DFT results

We ran VASP (PBEsol, Makov-Payne) on La–vacancy complex in HfO2 with the vacancy on an adjacent fourfold site at Δμ(O) = −1 eV and found that its energy depth of the first captured electron is 1.51 eV and its effective correlation energy U is 0.544 eV.